Computed values

Calculations on the point defect Co_Hf in m-HfO2 (charge +2, spin 3/2, about C1 symmetry, nucleus: O with 1 Co at 1.84 Å and 2 Hf at 2.11 to 2.15 Å, 1.84 Å from the atom with the most spin) with r2SCAN on HSE06 geometries (remark: a lower, rearranged state exists; the ground state is unsure; in a test radical the isotropic part was over 25% off the all-electron value) yield an isotropic hyperfine interaction with the oxygen-17 nucleus of -3.57 MHz and a ¹⁷O anisotropic hfi parameter (A∥ − a)/2 of 3.42 MHz.

With r2SCAN+rVV10, we obtain for the reaction PH3(g) → PH2* + H* (dissociative adsorption) at two neighbouring rebonded atoms at a step's foot (bare Si and bare Si) on otherwise H-terminated Si(001)-(2×1) with rebonded SB steps (4.73 nm² simulation cell) a difference in zero-point energy between the transition state and the adsorbed state of -0.07 eV, a ZPE correction to the apparent activation barrier, measured from the separated reactants of 0.01 eV, a ZPE contribution to the adsorption energy of the precursor state before reaction of 0.08 eV and a zero-point vibrational energy (ZPVE) correction to the reaction energy of the product relative to the separated reactants of 0.06 eV.

Calculations on gaseous ZnCl(NMe3) (name: chloro(trimethylamine)zinc) with ωB97M-V//ωB97X-D3(BJ) (remark: not checked against measurements) yield an adiabatic ionization energy of 5.73 eV.

With r²SCAN, we obtain for the C_O–N_O center in ordered Hf0.5Zr0.5O2 [Pc] (polar orthorhombic phase, Hf and Zr in alternate (001) planes, charge +1, on the O site with 2 Hf at 2.12 to 2.24 Å and 2 Zr at 2.15 to 2.26 Å and the O site with 2 Hf at 2.13 to 2.25 Å and 2 Zr at 2.13 to 2.26 Å, atom: Zr with 5 O at 2.04 to 2.28 Å, 1 N at 2.17 Å and 1 C at 2.20 Å, 2.2 Å from the defect) a Zr Bader charge q (ground state) of 2.49 e and a Bader charge difference Δq of Zr (defective minus pristine crystal) of -0.18 e.

Calculations on the reaction Al(CH3)2(Cp)* → Al(CH3)2* + (Cp)* on Al/Sc-terminated Al3Sc(111) with r2SCAN+rVV10//rev-vdW-DF2 (remark: the same calculation in rev-vdW-DF2 missed its lab check) yield an activation energy from the adsorbed reactant of 0.19 eV and an apparent activation barrier, referenced to the gas-phase reactant of -1.23 eV.

With ωB97M-V//ωB97X-D3(BJ), we obtain for the gas-phase dissociation NiCl2(thf)⁺ (in loosely held pieces) → NiCl2 + THF⁺ (thf: tetrahydrofuran) (remark: not checked against measurements; DFT may falsely share the charge between the ion's pieces) an energy of dissociation at 0 K of 1.72 eV.

Calculations on the reaction Al(CH3)* + H* → Al* + CH4* on Al/Ni-terminated NiAl(110) with rev-vdW-DF2 yield an aluminum-carbon distance in the activated complex (bond being broken) of 2.17 Å, a carbon-hydrogen distance in the activated complex (bond being formed) of 1.45 Å, a modulus of the imaginary harmonic frequency of the transition structure on a rigid slab of 1284 cm^-1, a total net Bader charge of the adsorbed species in the TS geometry of 0.65 e and a change in forward activation energy on including zero-point energy of -0.03 eV.

With PBEsol ΔSCF on r2SCAN+rVV10 geometries, we obtain for an N atom (in C8H26N4Zr; bonded to H, 2 C and Zr) of reacted Zr(NMe2)4 (turned into C8H26N4Zr (with H2 from the slab, on O)) on OH-terminated α-cristobalite SiO2(101) bearing 4.9 single Si–OH groups per square nanometer (coverage 0.61 × 10¹⁴ cm⁻²) (remark: its lab check passed, but had no case like this; other products may be lower) an EB(N 1s) (adsorbate-free surface E_vac = 0, calibrated to one experimental line) of 405.70 eV.

Calculations on a (100) slab of titanium silicide TiSi [Pnma] (outer planes as cut: Si/Ti/Ti/Si at depths of 0.0/0.9/1.8/2.7 Å, axes: 6.5 × 3.6 × 5.0 Å) with rev-vdW-DF2 (remark: not checked against measurements) yield a surface energy γ of 2.79 J/m2.

With optB88-vdW//r2SCAN+rVV10, we obtain for the reaction Ru(tmm)(CO)3 → C7H5O3Ru* + H* (by C-H scission; Ru(tmm)(CO)3 = tricarbonyl(trimethylenemethane)ruthenium) at a full inhibitor layer of 3-hexyne (bound by hexyne → C6H9* + ½ H2; 3.4 per nm²) on bare W(110) (1.48 nm² cell) (remark: not checked against measurements; the top may be a constrained point on the way into the layer) an apparent barrier (transition state vs. separated reactants) of 2.80 eV, an Ea from the adsorbed state of 3.40 eV and a shift of the transition-state energy by the inhibitor, inhibited less uninhibited surface, each at its best site of 7.38 eV.

With r2SCAN ΔSCF on r2SCAN+rVV10 geometries, we obtain for a surface Ti atom (bonded to H and 8 Si; level with the adsorbate-free surface's top heavy atom) beside reacted GeH4 (split into GeH3 (on Si and Ti) and H (on Si and Ti)) on bare C54-TiSi2(001) (coverage 0.64 per nm²) (remark: its lab check passed, but had no case like this; the thin slab distorts; the surface is metastable, as it has a lower form; other products may be lower) a Ti 2p3/2 binding energy shift relative to the substrate peak of 0.53 eV, a ΔBE_initial(Ti 2p3/2) vs. substrate peak of 0.86 eV and a final-state contribution to the Ti 2p3/2 core-level shift relative to the substrate peak of -0.33 eV.

With DD-PBE0 on r2SCAN geometries, we obtain for an Al atom inserted into amorphous Na2Si2O5 (charge state +1, EF at midgap, averaged over the lowest-energy site of each cell) (remark: not checked against measurements; a learned potential made the glass; charge or spin leaves the guest in some cells; an electronic state is unsure; this method may prefer other sites) a dissolution energy with respect to a free Al atom of -4.83 eV.

With HSE06+rVV10 on r2SCAN+rVV10 geometries, we obtain for one Ta adatom on free-standing monolayer h-BN with a four-atom hole (one N and its three neighbours) whose 6 rim atoms each carry one H (remark: the same calculation in r2SCAN+rVV10 missed its lab check) a saddle-point energy for permeation relative to the free atom of -0.04 eV and a saddle-point energy for permeation through the sheet, relative to an adatom on the pristine sheet of 0.64 eV.

With r2SCAN-D4/SMD//B3LYP-D4, we obtain for the Si–N bond-breaking step in wet etching of silicon nitride by aqueous H3PO4 (SiH-NH at one corner of a Si4(NH)6 cage cluster, H at the others) (3 extra explicit H2O, [etchant] = 1 M, direct route, no adduct) (remark: this method missed its lab check; ωB97M-V's Si-N barriers are far below those from measured etch rates) a ΔG‡ at 25 °C (maximum rise in G from the reactants or any prior minimum) of 5.7 kJ/mol and a log10 k (Eyring, per bond, k in s⁻¹, 25 °C, 1 M etchant) of 11.8.

Calculations on gaseous GeH2F (name: fluorogermyl radical) with r2SCAN-D4//ωB97X-D3(BJ) (remark: not checked against measurements) yield an IP_vert of 9.41 eV, an adiabatic ionization energy of 8.39 eV, a vertical EA of 1.26 eV, an electron affinity (adiabatic) of 1.96 eV and a vertical detachment energy of the anion of 2.45 eV.

With PBE0-D3(BJ)//ωB97X-D3(BJ), we obtain for loss of neutral CO on electron ionization of gas-phase Rh(CO) to leave Rh⁺ and 2 free electrons (remark: not checked against measurements; an atom's spin-orbit lowering may be too small) a thermochemical threshold Eth(0 K) of 9.72 eV.

With r2SCAN on HSE06 geometries, we obtain for the C_Si–O_N center in β-Si3N4 [P63/m] (charge 0, spin 1/2, on the N site with 3 Si at a mean 1.73 Å, about Cs symmetry, nucleus: N with 1 C at 1.44 Å and 2 Si at 1.77 Å, 1.44 Å from the atom with the most spin) (remark: in a test radical the isotropic part was over 25% off the all-electron value) an a_iso(¹⁴N) of -0.89 MHz and a dipolar hyperfine coupling T of ¹⁴N (A∥ = A_iso + 2T) of 3.90 MHz.

With B2GP-PLYP-D3(BJ)//ωB97X-D3(BJ), we obtain for gaseous Nb(NtBu)(NEt2)2⁻ (singlet, anion of: (tert-butylimido)bis(diethylamido)niobium) a S–T gap E_triplet − E_singlet (without ZPVE) of 0.43 eV.

With r2SCAN+rVV10, we obtain for the reaction 1/2 F2(g) → F(surface) on F-covered Ge(100) at 12.5 F atoms/nm², starting from the clean p(2×2) buckled-dimer surface (in-plane supercell area: 1.28 nm2) (remark: this method missed its lab check on metals; a rebuilt layer, which a real surface needn't reach) a mean energy of reaction for building up this coverage from zero of -3.60 eV and an incremental reaction energy, averaged from 9.4 per nm² up to this coverage of -3.44 eV.

With optB88-vdW on rev-vdW-DF2 geometries, we obtain for an ordered monolayer of the thiol C11H22S (R-SH → RS* + ½ H2, R = undec-10-enyl) on bare Cu(111) (5.21 molecules per nm², 2 per cell) (remark: not checked against measurements; noisy by about 0.05 eV) a work function of the bare surface of 5.09 eV.

With r²SCAN, we obtain for an O atom (bonded to 1 In, 1 Ga and 1 Zn at 1.87 to 2.09 Å) in a-InGaZnO4 model prepared by cooling at 3 K/ps (undefected host, quenched structure no. 7) (remark: such values missed their lab check; a learned potential made the glass) an electric quadrupole coupling constant C_Q of the O-17 nucleus of 4.38 MHz and an asymmetry parameter η of the electric field gradient tensor of 0.31.

Calculations on w-GaN:Sb with Sb at 25% of cation sites (fully relaxed, single Ga36Sb12N48 SQS) with LDA (remark: the same calculation in r2SCAN+rVV10 missed its lab check; the gap is narrow, which makes responses unsure) yield an ion-clamped dielectric constant perpendicular to c of 8.98 and an εzz^∞ (z ∥ c) of 9.60.

With r2SCAN+rVV10//rev-vdW-DF2, we obtain for the surface reaction Al(N(CH3)2)3Cl(ads) → Al(N(CH3)2)3(ads) + Cl(ads) on IrAl(110) with mixed Al/Ir termination (remark: the same calculation in rev-vdW-DF2 missed its lab check) an activation energy from the adsorbed reactant of 1.01 eV.

With rev-vdW-DF2//r2SCAN+rVV10, we obtain for ZnCl2 adsorbed on bare wurtzite ZnO(10-10) (coverage 0.75 per nm², intact) (remark: not checked against measurements) an adsorption energy E_ads (negative = exothermic) of -2.44 eV.